Simulation summary

crystal & case & method & remark & result \\
\hline
clean (0001) surface of ruthenium & Hf atom (bonded to O and 7 C, and to 3 Ru of the surface) of intact adsorbed Hf(MeCp)2Me(OMe), coverage = 0.63/nm2 & r2SCAN+rVV10 & partly dissociated, with a bond stretched by over 18%; at best metastable, as a reacted form is lower & length of the Hf–O bond 1.97 Å; shortest Hf-C bond distance 2.38 Å; longest Hf–C bond length 2.78 Å; smallest r(Hf–Ru) to a substrate atom 2.67 Å; maximum bond length r$_{max}$(Hf–Ru_surf) 3.51 Å; vertical position with respect to the top non-H surface atom prior to adsorption 2.4 Å \\
freestanding (001)-oriented brookite (Pbca) TiO$_2$ film 6 cation layers thick & indices based on a 9.2 × 5.4 × 5.1 Å unit cell, Cl substituted for 1 O per 50 Å² on each face, 2 Cl per O removed & one-shot HSE06 on r2SCAN+rVV10 orbitals and geometries & this method missed its lab check; the k-mesh can miss a band edge & IP (bulk VBM, average of both sides) 9.22 eV \\
aqueous cleavage of the Si-H bond of Si-H at a corner of a ten-atom cage cut from silicon and capped with H, as on a (111) face (a cluster model of silicon) by HF2⁻ with NH4⁺ & adduct-free direct pathway, 1 M etchant as a preformed complex, 3 added explicit waters & ωB97M-V/SMD//B3LYP-D4 & this method missed its lab check & electronic energy change on forming the reactant complex from the isolated reactants -20.8 kJ mol⁻¹; electronic energy of the transition state relative to the separated reactants (Si-F forms, Si-H breaks and H transfer) 79.3 kJ/mol; electronic energy change from the isolated reactants to the product complex -42.1 kJ mol⁻¹ \\
a-GaZnO (Ga:Zn = 1:5) & Zn atom (bonded to 4 O; 3.96 Å from the defect) at interstitial H (charge -1; as H on metal; nearest metals Zn at 1.7 Å, Zn at 1.7 Å, Zn at 2.2 Å, Zn at 2.8 Å and Zn at 3.4 Å) & r²SCAN & not checked against measurements; a learned potential made the glass; usually not the lowest form at this charge; without the cell's charged background, about 0.2 eV higher per unit of positive charge; with the core hole its sign may differ & initial-state Zn 1s core-level binding energy shift relative to the Zn average in the defect-free film 0.07 eV; ΔE$_B$(Zn 1s, initial state) with respect to the same site in the defect-free cell -0.01 eV \\
bare MgO(100) & ligand transfer O* + Htfac → O-H* + tfac* (tfac = trifluoroacetylacetonate), which hands tfac to a top Mg atom (originally bonded to 5 O), 1.41 nm² cell & r2SCAN+rVV10 & not checked against measurements & reactant adsorption energy before reaction (negative means binding) -0.93 eV; product energy with respect to the separated reactants -1.79 eV \\
a-GaZnO (Ga:Zn = 1:1) & O atom (neighbours Zn at 1.95 Å (which has 4 O), Ga at 1.97 Å (4 O), Zn at 2.00 Å (4 O), Ga at 2.01 Å (4 O); 2.06 Å from the defect) at an O vacancy (charge +2; the missing O was bonded to 1 Ga and 2 Zn; nearest metals Ga at 1.8 Å, Zn at 2.1 Å, Zn at 2.2 Å, Ga at 3.2 Å and Zn at 3.5 Å), spectrum broadened by 1 eV, photon energies calibrated using the experimental ZnO peak & r2SCAN with a full core hole & such values missed their lab check; a learned potential made the glass & photon energy at which the O K-edge absorption cross section first reaches 0.25 Mb 533.17 eV; center of mass of the O K-edge XAS spectrum between 528 and 548 eV 538.49 eV; photon energy of the 1st of 2 absorption maxima at the oxygen K edge 534.4 eV; photon energy of O K-edge absorption peak 2 of 2 536.6 eV \\
initially clean, unterminated 4H-SiC(11-20) after adsorbing 14.9 nm⁻² of F & cell area 1.07 nm² & r2SCAN+rVV10 & a rebuilt layer, which a real surface needn't reach; from a provisional projection & average Si-C back-bond ICOHP before surface modification (bonds that stay intact, surface Si that receives 1 added F) -8.01 eV; avg. ICOHP (Si–C back bonds, intact), after modification, surface Si bound to 1 added F -7.37 eV \\
fluorinated m-HfO$_2$(001), with 7.6 bridging F per nm², after adsorbing 3.8 HF per nm² & reaction HF(g) → HF(surface, split or whole), cell area 1.05 nm² & RPBE//r2SCAN+rVV10 & not checked against measurements; the starting surface has a lower form & mean ΔE$_{rxn}$ from zero up to this coverage -1.01 eV; coverage-averaged reaction energy, 1.9 nm⁻² → this coverage -0.97 eV \\